Formula; Symmetry; Method; Mean density of states in a window of roughly ±0.2 eV centred on EF [states/eV per atom]
Ag3Te; #221; HISS+SOC; 0.139